{"compound": "CaCs₄F₅(001) surface", "space_group": "I4/m", "system": "slab thickness = 9.0 Å", "method": "PBEsol", "DOS within ~0.2 eV of EF [states/eV per atom]": 0.275}
{"compound": "Nb2IrPd", "space_group": "P4/mmm", "system": "(110) surface, 6.0 Å film", "method": "PBEsol", "DOS within ~0.2 eV of EF [states/eV per atom]": 0.886}
{"compound": "vanadium(IV) selenide (VSe₂)", "space_group": "Cmce", "system": "free-standing 2D crystal, 2-layer", "method": "LDA", "DOS within ~0.2 eV of EF [states/eV per atom]": 0.485, "spin polarization near EF [%]": -20.66, "highest spin moment of any atom [Bohr magnetons]": 0.861}
{"compound": "SnAu₂BaSb", "space_group": "I4̄m2", "method": "HSE06", "DOS within ~0.2 eV of EF [states/eV per atom]": 0.300}